Q: What does r2SCAN with HSE06 band edges give for ZnS(110) with a Sc₃Si₅ overlayer (remark: this method failed a lab check: a barrier's change between two contacts on one III–V crystal; this method failed a lab check: a barrier's change between two nitrides or other such compounds on Si or Ge)?
A: The electron barrier is 0.883 eV and the hole barrier is 2.48 eV.

Q: What does r2SCAN+rVV10 give for a FeSn₂(110)/Hf(0001) stack?
A: The work of separation is 3.21 J/m², the shortest distance across is 2.82 Å and the contact potential is -0.314 eV.

Q: What does r2SCAN+rVV10 give for a NaCl(100)/Ge(110) stack, coincidence cell 2?
A: The work of separation is 0.226 J/m², the shortest distance across is 3.04 Å and the interface dipole is -0.342 eV.

Task: estimate the DFT (r2SCAN) result for Ba₂HfO₄ [I4/mmm].
Answer: volume 16.7 Å³/atom

Task: estimate the r2SCAN+rVV10 with HSE06 band edges result for the MgTe(112̄0)/Ba₂HfS₄(001) heterojunction.
Answer: valence offset (film less substrate) 0.316 eV and conduction offset (film less substrate) 1.81 eV

Q: What does r2SCAN+rVV10 give for a RbBr(110)/CaZrO₃(001) stack?
A: The work of separation is 0.428 J/m², the shortest distance across is 2.75 Å and the interface dipole is -1.01 eV.

Q: What does HSE06 + spin-orbit coupling give for In0.75Ga0.25As/In0.25Al0.75As on InP(001)?
A: The electron barrier from the first layer into the second is 0.929 eV, the hole barrier from the first layer into the second is 0.376 eV, the calculated first layer's gap is 0.448 eV and the calculated second layer's gap is 1.75 eV.

Q: What does r2SCAN+rVV10 with HSE06 band edges give for Fm-3m Cs2TeBr6(111) on Cmcm TlI(001)?
A: The valence offset (film less substrate) is -0.982 eV and the conduction offset (film less substrate) is -0.795 eV.

Q: What does r2SCAN+rVV10 give for a Pt(110)/BaSrTi₂O₆(100) [perovskite (110)] stack, coincidence cell 2 (remark: this method failed a lab check: work of separation)?
A: The work of separation is 1.54 J/m².

Q: What does r2SCAN with HSE06 band edges give for CdTe(110) with a Cd overlayer (remark: this method failed a lab check: a barrier's change between two contacts on one III–V crystal; this method failed a lab check: a barrier's change between two nitrides or other such compounds on Si or Ge)?
A: The electron barrier is 0.192 eV and the hole barrier is 1.05 eV.
Experiment gives Cd on CdTe a Schottky barrier for holes of 1.18 eV.

Task: estimate the r2SCAN with HSE06 band edges result for Be₃Ta on a-HfO₂ (remark: a learned potential made the glass; doubtful).
Answer: hole barrier 4.26 eV

Q: What does r2SCAN+rVV10 with HSE06 band edges give for Fm-3m VN(100) on R3m Sb2TeSe2(0001) (remark: this method failed a lab check: a barrier's change between two metals on one substrate)?
A: The hole barrier is 0.732 eV.